When WN (space group Cm) is calculated with r2SCAN, the D(E_F) is 0.10 per eV per atom.

We ran r2SCAN on YAuO2 (space group P6_3/mmc) and found that its ab-plane effective electron mass is 0.40 m_e and its effective electron mass in the c direction is 0.87 m_e.

We ran r2SCAN on Ba4In3Ge (space group Pmm2) and found that its shear modulus μ is 14.4 GPa, its Young's modulus is 36.3 GPa, its Poisson's ratio (μ) is 0.26, its mass density is 5.06 g/cm^3, its hydrostatic bulk modulus is 25.2 GPa and its universal anisotropy index A^U is 0.42.

We ran r2SCAN on Ti4ZnC2Sb (space group P-6m2) and found that its mean Bader effective charge Q_B of Ti is 1.50 e, its mean Bader effective charge Q_B of Zn is -0.90 e, its mean Bader effective charge Q_B of C is -2.10 e and its mean Bader effective charge Q_B of Sb is -0.89 e.

When Sc2Fe3Pt (space group P6_3/mmc) is calculated with r2SCAN, the calculated E_g (with SOC) is 0.00 eV.

When C18H26MgN8O10S2 (space group P-1) is calculated with r2SCAN + spin-orbit coupling, the valence-band spin splitting is 0.00 meV, the valence-band spin-splitting coefficient α is 0.00 eV Å, the conduction-band spin splitting is 0.00 meV and the conduction-band spin-splitting coefficient α is 0.00 eV Å.

We ran r2SCAN on Bi8Ti4O21 (space group C2) and found that its mean atoms-in-molecules (AIM) basin volume for Bi is 17.3 Å3, its mean atoms-in-molecules (AIM) basin volume for Ti is 7.1 Å3 and its mean atoms-in-molecules (AIM) basin volume for O is 13.0 Å3.

We ran HSE06 on CsHg4I (space group F-43m) and found that its calculated bandgap energy is 0.89 eV.

When CaRu2C2 (space group I4/mmm) is calculated with r2SCAN, the L* value is 68, the color coordinate a* is -3, the CIE 1976 b* coordinate is 4 and the chroma C* is 6.

When MgCoSi2 (space group Cmcm) is calculated with r2SCAN (remark: metallic, and in good metals electrons carry most of the heat), the bulk-to-shear modulus ratio is 1.63, the longitudinal wave velocity is 7.07 km/s, the transverse elastic wave velocity v_t is 4.11 km/s, the Debye velocity is 4.56 km/s, the T_Debye is 569 K and the minimal lattice thermal conductivity (k_min) is 1.5 W m-1 K-1.

We ran r2SCAN on In8Bi (space group I4/mmm) and found that its ħω_p is 7.72 eV, its rms band velocity at the Fermi level is 12.1 ×10⁵ m/s, its ρ_0λ product is 10.6 ×10⁻¹⁶ Ω m², its smallest intraband plasma frequency is 7.64 eV, its largest intraband plasma frequency is 7.88 eV and its figure of merit ρλ along the optimal transport axis is 10.1 ×10⁻¹⁶ Ω m².

When LaO (space group P6_3/m) is calculated with r2SCAN+rVV10, the mean Bader effective charge Q_B of La is 1.44 e and the mean Bader effective charge Q_B of O is -1.44 e.